Calculations on the reaction Si-O + NH3 → Si-NH2 + H-O of one molecule with one Si-O bond in SiO2 with an amorphous structure (at one 1.63 Å bond picked for a low transition state, with the attacked Si bonded to 4 O, and the leaving O to 2 Si at an angle of 143° to the bond, in the product) with r2SCAN+rVV10 (remark: a learned potential made the glass) yield a distance from the attacked Si to the leaving O of 3.15 Å, a distance from the attacked Si to the molecule's N of 1.71 Å, a distance from the molecule's N to the transferred H of 1.79 Å and a distance from the leaving O to the transferred H of 0.99 Å. Calculations on the reaction Si-O + HF → Si-F + H-O of one molecule with one Si-O bond in borosilicate glass (BSG) with 4 B atoms per 15 Si atoms (Si30B8O72 cell) (at one 1.63 Å bond picked as typical, with the attacked Si bonded to 4 O, and the leaving O to 2 Si at an angle of 124° to the bond, in the product) with r2SCAN+rVV10 (remark: the glass is a bond-switching model) yield a distance from the attacked Si to the leaving O of 3.88 Å, a distance from the attacked Si to the molecule's F of 1.60 Å, a distance from the molecule's F to the transferred H of 2.06 Å and a distance from the leaving O to the transferred H of 0.96 Å. Calculations on the reaction Si-OH + HCl → Si-Cl + H2O of one molecule with one Si-OH bond in amorphous SiO2 with one OH group to six Si (modelled as Si36O75H6) (at one 1.62 Å bond picked as typical, with the attacked Si bonded to 4 O, and the leaving O to 1 H and 1 Si at an angle of 122° to the bond, with the molecule beside it, before it reacts) with r2SCAN+rVV10 (remark: the glass is a bond-switching model) yield a distance from the attacked Si to the leaving O of 1.62 Å, a distance from the attacked Si to the molecule's Cl of 3.82 Å, a distance from the molecule's Cl to the transferred H of 1.29 Å and a distance from the leaving O to the transferred H of 4.79 Å. With r2SCAN+rVV10, we obtain for the reaction Si-O + HF → Si-F + H-O of one molecule with one Si-O bond in phosphosilicate glass with one P to eight Si (modelled as Si32P4O74) (at one 1.6 Å bond picked for a low transition state, with the attacked Si bonded to 4 O, and the leaving O to 2 Si at an angle of 147° to the bond, in the product) (remark: the glass is a bond-switching model; the molecule splits at another bond first) a distance from the attacked Si to the leaving O of 2.98 Å, a distance from the attacked Si to the molecule's F of 1.58 Å, a distance from the molecule's F to the transferred H of 2.61 Å and a distance from the leaving O to the transferred H of 0.99 Å. With r2SCAN+rVV10, we obtain for the reaction Si-O + HCl → Si-Cl + H-O of one molecule with one Si-O bond in organosilicate glass (SiCOH) with 25% of its bridges as Si-CH2-Si (Si32C16O48H32 model) (at one 1.63 Å bond picked as typical, with the attacked Si bonded to 3 O and 1 C, and the leaving O to 2 Si at an angle of 140° to the bond, with the molecule beside it, before it reacts) (remark: the glass is a bond-switching model) a distance from the attacked Si to the leaving O of 1.63 Å, a distance from the attacked Si to the molecule's Cl of 5.63 Å, a distance from the molecule's Cl to the transferred H of 1.30 Å and a distance from the leaving O to the transferred H of 5.08 Å. With r2SCAN+rVV10, we obtain for the reaction Si-O + HF → Si-F + H-O of one molecule with one Si-O bond in organosilicate glass (SiCOH) in porous form (methyl:Si = 2:3, cell formula Si27C18O45H54) (at one 1.63 Å bond picked for a low product, with the attacked Si bonded to 3 O and 1 C, and the leaving O to 2 Si at an angle of 138° to the bond, in the product) (remark: the glass is a bond-switching model) a distance from the attacked Si to the leaving O of 3.73 Å, a distance from the attacked Si to the molecule's F of 1.61 Å, a distance from the molecule's F to the transferred H of 1.88 Å and a distance from the leaving O to the transferred H of 0.97 Å. With r2SCAN+rVV10, we obtain for the reaction Si-O + HCl → Si-Cl + H-O of one molecule with one Si-O bond in H-free a-SiO_xC_y with 9 at.% C (cell composition Si42C10O64) (at one 1.63 Å bond picked as typical, with the attacked Si bonded to 4 O, and the leaving O to 2 Si at an angle of 134° to the bond, with the molecule beside it, before it reacts) (remark: the glass is a bond-switching model) a distance from the attacked Si to the leaving O of 1.64 Å, a distance from the attacked Si to the molecule's Cl of 2.97 Å, a distance from the molecule's Cl to the transferred H of 1.32 Å and a distance from the leaving O to the transferred H of 2.30 Å. Calculations on the reaction Si-O + H2O → Si-OH + H-O of one molecule with one Si-O bond in CaMgSi2O6 with an amorphous structure (at one 1.91 Å bond picked for a low product, with the attacked Si bonded to 5 O, and the leaving O to 2 Si and 1 Mg at angles of 93° and 138° to the bond, in the product) with r2SCAN+rVV10 (remark: a learned potential made the glass; other bonds change too) yield a distance from the attacked Si to the leaving O of 2.99 Å, a distance from the attacked Si to the molecule's O of 1.77 Å, a distance from the molecule's O to the transferred H of 3.66 Å and a distance from the leaving O to the transferred H of 1.11 Å. Calculations on the reaction Si-O + HF → Si-F + H-O of one molecule with one Si-O bond in Si2N2O with an amorphous structure (at one 1.63 Å bond picked for a low transition state, with the attacked Si bonded to 3 O and 1 N, and the leaving O to 2 Si at an angle of 120° to the bond, with the molecule beside it, before it reacts) with r2SCAN+rVV10 (remark: a learned potential made the glass) yield a distance from the attacked Si to the leaving O of 1.63 Å, a distance from the attacked Si to the molecule's F of 3.26 Å, a distance from the molecule's F to the transferred H of 0.95 Å and a distance from the leaving O to the transferred H of 2.85 Å. With r2SCAN+rVV10, we obtain for the reaction Si-O + NH3 → Si-NH2 + H-O of one molecule with one Si-O bond in amorphous Al2SiO5 (at one 1.6 Å bond picked for a low product, with the attacked Si bonded to 4 O, and the leaving O to 1 Si and 1 Al at an angle of 156° to the bond, at the transition state) (remark: a learned potential made the glass; other bonds change too; the highest of 3 saddles; a higher saddle may lie on the way) a distance from the attacked Si to the leaving O of 1.89 Å, a distance from the attacked Si to the molecule's N of 1.93 Å, a distance from the molecule's N to the transferred H of 1.05 Å and a distance from the leaving O to the transferred H of 2.41 Å. Calculations on the reaction Si-O + HCl → Si-Cl + H-O of one molecule with one Si-O bond in OSG (SiCOH) with one methyl group per Si atom (modeled as Si22C22O33H66) (at one 1.61 Å bond picked as typical, with the attacked Si bonded to 3 O and 1 C, and the leaving O to 2 Si at an angle of 149° to the bond, at the transition state) with r2SCAN+rVV10 (remark: the glass is a bond-switching model) yield a distance from the attacked Si to the leaving O of 1.97 Å, a distance from the attacked Si to the molecule's Cl of 2.25 Å, a distance from the molecule's Cl to the transferred H of 2.13 Å and a distance from the leaving O to the transferred H of 0.98 Å. Calculations on the reaction Si-O + HCl → Si-Cl + H-O of one molecule with one Si-O bond in organosilicate glass (SiCOH) with CH3/Si = 1/3 (Si30C10O55H30 model) (at one 1.62 Å bond picked as typical, with the attacked Si bonded to 4 O, and the leaving O to 2 Si at an angle of 132° to the bond, with the molecule beside it, before it reacts) with r2SCAN+rVV10 (remark: the glass is a bond-switching model) yield a distance from the attacked Si to the leaving O of 1.62 Å, a distance from the attacked Si to the molecule's Cl of 4.17 Å, a distance from the molecule's Cl to the transferred H of 1.30 Å and a distance from the leaving O to the transferred H of 3.09 Å. With r2SCAN+rVV10, we obtain for the reaction Si-O + H2O → Si-OH + H-O of one molecule with one Si-O bond in a-SiOCN containing 11 at.% H (Si40O40N18C10H14 cell) (at one 1.66 Å bond picked as typical, with the attacked Si bonded to 2 O, 1 N and 1 C, and the leaving O to 2 Si at an angle of 120° to the bond, with the molecule beside it, before it reacts) (remark: the glass is a bond-switching model) a distance from the attacked Si to the leaving O of 1.66 Å, a distance from the attacked Si to the molecule's O of 4.16 Å, a distance from the molecule's O to the transferred H of 0.97 Å and a distance from the leaving O to the transferred H of 4.04 Å. Calculations on the reaction Si-O + H2O → Si-OH + H-O of one molecule with one Si-O bond in BPSG (Si28B6P4O75 model, Si:B:P = 14:3:2) (at one 1.62 Å bond picked as typical, with the attacked Si bonded to 4 O, and the leaving O to 2 Si at an angle of 143° to the bond, in the product) with r2SCAN+rVV10 (remark: the glass is a bond-switching model) yield a distance from the attacked Si to the leaving O of 3.49 Å, a distance from the attacked Si to the molecule's O of 1.63 Å, a distance from the molecule's O to the transferred H of 2.36 Å and a distance from the leaving O to the transferred H of 0.96 Å. With r2SCAN+rVV10, we obtain for the reaction Si-O + HF → Si-F + H-O of one molecule with one Si-O bond in amorphous Hf2Si2O5N2 (at one 1.64 Å bond picked for a low transition state and for a low product, with the attacked Si bonded to 3 O and 1 N, and the leaving O to 1 Si and 2 Hf at angles of 90° and 138° to the bond, in the product) (remark: a learned potential made the glass; other bonds change too; the attacked bond doesn't fully break) a distance from the attacked Si to the leaving O of 1.74 Å, a distance from the attacked Si to the molecule's F of 1.91 Å, a distance from the molecule's F to the transferred H of 2.18 Å and a distance from the leaving O to the transferred H of 0.97 Å. Calculations on the reaction Si-O + H2 → Si-H + H-O of one molecule with one Si-O bond in HfSiO4 with an amorphous structure (at one 1.65 Å bond picked as typical, with the attacked Si bonded to 4 O, and the leaving O to 1 Si and 2 Hf at angles of 95° and 127° to the bond, with the molecule beside it, before it reacts) with r2SCAN+rVV10 (remark: a learned potential made the glass) yield a distance from the attacked Si to the leaving O of 1.65 Å, a distance from the attacked Si to the molecule's attacking H of 5.99 Å, a distance from the molecule's attacking H to the transferred H of 0.75 Å and a distance from the leaving O to the transferred H of 5.09 Å.